non-crystalline In-Zn oxide of metal composition In:Zn = 2:1, O atom (neighbours Zn at 1.87 Å (which has 4 O), Zn at 1.90 Å (4 O), Zn at 1.92 Å (4 O); 3.44 Å from the defect) at an O vacancy holding one H (charge -1; as H on metal; the missing O was bonded to 3 In; nearest metals In at 1.8 Å, In at 2.0 Å, In at 3.0 Å, In at 3.5 Å and Zn at 3.5 Å); DFT (r2SCAN) (remark: not checked against measurements; a learned potential made the glass; it may ionize in a larger cell; metals trap two of the electrons, and in HSE06 such forms are almost never as stable as charge +1; includes a lasting rearrangement of the glass; without the cell's charged background, about 0.2 eV higher per unit of positive charge; with the core hole its sign may differ); O 1s BE shift (initial state only) vs. mean O BE of the defect-free film: -0.68 eV; initial-state O 1s core-level binding energy shift relative to the same atom in the defect-free structure: -1.12 eV
amorphous In-Ga-Zn oxide (In:Ga:Zn = 2:3:1), O atom (bonded to 3 Ga; 3.13 Å from the defect) at an O vacancy (charge 0; the missing O was bonded to 1 In, 2 Ga and 1 Zn; nearest metals In at 1.6 Å, Ga at 1.7 Å, Ga at 2.3 Å, Zn at 2.8 Å and Ga at 3.4 Å); DFT (r2SCAN) (remark: not checked against measurements; a learned potential made the glass; with the core hole its sign may differ); O 1s BE shift (initial state only) vs. mean O BE of the defect-free film: 1.04 eV; initial-state O 1s core-level binding energy shift relative to the same atom in the defect-free structure: 0.22 eV
non-crystalline In-Ga oxide of metal composition In:Ga = 1:5, O atom (bonded to 3 Ga; 3.79 Å from the defect) at an O vacancy (charge +2; the missing O was bonded to 3 Ga; nearest metals Ga at 2.1 Å, Ga at 2.4 Å, Ga at 3.0 Å, Ga at 3.1 Å and Ga at 3.6 Å); DFT (r2SCAN) (remark: not checked against measurements; a learned potential made the glass; includes a lasting rearrangement of the glass; without the cell's charged background, about 0.2 eV higher per unit of positive charge; with the core hole its sign may differ); O 1s BE shift (initial state only) vs. mean O BE of the defect-free film: -0.36 eV; initial-state O 1s core-level binding energy shift relative to the same atom in the defect-free structure: -0.41 eV
amorphous Ga-Zn oxide (Ga:Zn = 1:1), O atom (bonded to 3 Ga; 4.00 Å from the defect) at interstitial H (charge +1; as a hydroxyl; nearest metals Zn at 2.3 Å, Zn at 2.4 Å, Zn at 2.4 Å, Zn at 2.6 Å and Ga at 3.6 Å); DFT (r2SCAN) (remark: not checked against measurements; a learned potential made the glass; without the cell's charged background, about 0.2 eV higher per unit of positive charge; with the core hole its sign may differ); O 1s BE shift (initial state only) vs. mean O BE of the defect-free film: 0.07 eV; initial-state O 1s core-level binding energy shift relative to the same atom in the defect-free structure: -0.03 eV
In-Ga-Zn oxide (amorphous, 2:1:3 metal atomic ratio), O atom (bonded to 2 In and 1 Zn; 3.01 Å from the defect) at interstitial H (charge -1; as H on metal; nearest metals Zn at 1.6 Å, In at 1.9 Å, In at 3.1 Å, In at 3.3 Å and Zn at 3.5 Å); DFT (r2SCAN) (remark: not checked against measurements; a learned potential made the glass; usually not the lowest form at this charge; without the cell's charged background, about 0.2 eV higher per unit of positive charge; with the core hole its sign may differ); O 1s BE shift (initial state only) vs. mean O BE of the defect-free film: -0.68 eV; initial-state O 1s core-level binding energy shift relative to the same atom in the defect-free structure: -0.16 eV
non-crystalline In-Zn oxide of metal composition In:Zn = 1:3, O atom (bonded to 1 In and 3 Zn; 3.84 Å from the defect) (the lower in shift of 2 such) at an O vacancy (charge +2; the missing O was bonded to 4 Zn; nearest metals Zn at 2.2 Å, Zn at 2.4 Å, Zn at 2.5 Å, Zn at 2.8 Å and Zn at 3.5 Å); DFT (r2SCAN) (remark: not checked against measurements; a learned potential made the glass; without the cell's charged background, about 0.2 eV higher per unit of positive charge; with the core hole its sign may differ); O 1s BE shift (initial state only) vs. mean O BE of the defect-free film: -0.11 eV; initial-state O 1s core-level binding energy shift relative to the same atom in the defect-free structure: -0.05 eV
In-Ga-Zn oxide (amorphous, 2:1:1 metal atomic ratio), O atom (bonded to 2 Ga and 1 Zn; to 1 In, 2 Ga and 1 Zn without the defect; 1.63 Å from the defect) at an O vacancy (charge +2; the missing O was bonded to 2 Ga and 1 Zn; nearest metals Ga at 1.8 Å, Zn at 1.9 Å, Ga at 2.7 Å, Ga at 2.7 Å and Ga at 3.4 Å); DFT (r2SCAN) (remark: not checked against measurements; a learned potential made the glass; without the cell's charged background, about 0.2 eV higher per unit of positive charge; with the core hole its sign may differ); O 1s BE shift (initial state only) vs. mean O BE of the defect-free film: 0.14 eV; initial-state O 1s core-level binding energy shift relative to the same atom in the defect-free structure: -0.22 eV
amorphous InGaZnO4, O atom (bonded to 2 Ga and 1 Zn; 3.71 Å from the defect) at interstitial H (charge -1; as H on metal; nearest metals Zn at 1.6 Å, In at 1.9 Å, Zn at 2.5 Å, Ga at 3.5 Å and Ga at 3.5 Å); DFT (r2SCAN) (remark: not checked against measurements; a learned potential made the glass; usually not the lowest form at this charge; without the cell's charged background, about 0.2 eV higher per unit of positive charge; with the core hole its sign may differ); O 1s BE shift (initial state only) vs. mean O BE of the defect-free film: -0.25 eV; initial-state O 1s core-level binding energy shift relative to the same atom in the defect-free structure: -0.29 eV
non-crystalline Ga-Zn oxide of metal composition Ga:Zn = 2:1, O atom (bonded to 3 Ga; 3.97 Å from the defect) at an O vacancy (charge 0; the missing O was bonded to 2 Ga and 2 Zn; nearest metals Zn at 1.6 Å, Zn at 1.6 Å, Ga at 1.9 Å, Ga at 2.5 Å and Ga at 3.5 Å); DFT (r2SCAN) (remark: not checked against measurements; a learned potential made the glass; with the core hole its sign may differ); O 1s BE shift (initial state only) vs. mean O BE of the defect-free film: 0.60 eV; initial-state O 1s core-level binding energy shift relative to the same atom in the defect-free structure: -0.07 eV
non-crystalline Ga-Zn oxide of metal composition Ga:Zn = 1:2, O atom (bonded to 1 Ga and 2 Zn; 3.27 Å from the defect) at an O vacancy holding one H (charge -1; as H on metal; the missing O was bonded to 3 Ga; nearest metals Ga at 1.5 Å, Ga at 1.9 Å, Ga at 2.0 Å, Zn at 2.5 Å and Zn at 3.4 Å); DFT (r2SCAN) (remark: not checked against measurements; a learned potential made the glass; it may ionize in a larger cell; metals trap two of the electrons, and in HSE06 such forms are almost never as stable as charge +1; without the cell's charged background, about 0.2 eV higher per unit of positive charge; with the core hole its sign may differ); O 1s BE shift (initial state only) vs. mean O BE of the defect-free film: -1.02 eV; initial-state O 1s core-level binding energy shift relative to the same atom in the defect-free structure: -0.43 eV
amorphous Ga-Zn oxide (Ga:Zn = 1:5), O atom (bonded to 4 Zn; 2.65 Å from the defect) at interstitial H (charge -1; as H on metal; nearest metals Zn at 1.7 Å, Zn at 1.7 Å, Zn at 2.2 Å, Zn at 2.8 Å and Zn at 3.4 Å); DFT (r2SCAN) (remark: not checked against measurements; a learned potential made the glass; usually not the lowest form at this charge; without the cell's charged background, about 0.2 eV higher per unit of positive charge; with the core hole its sign may differ); O 1s BE shift (initial state only) vs. mean O BE of the defect-free film: -0.47 eV; initial-state O 1s core-level binding energy shift relative to the same atom in the defect-free structure: -0.35 eV
amorphous In-Ga oxide (In:Ga = 2:1), O atom (bonded to 3 In and 1 Ga; 1.71 Å from the defect) at an O vacancy (charge +2; the missing O was bonded to 2 In and 1 Ga; nearest metals In at 2.0 Å, In at 2.1 Å, Ga at 2.4 Å, In at 2.9 Å and Ga at 3.4 Å); DFT (r2SCAN) (remark: not checked against measurements; a learned potential made the glass; includes a lasting rearrangement of the glass; without the cell's charged background, about 0.2 eV higher per unit of positive charge; with the core hole its sign may differ); O 1s BE shift (initial state only) vs. mean O BE of the defect-free film: 0.05 eV; initial-state O 1s core-level binding energy shift relative to the same atom in the defect-free structure: -0.04 eV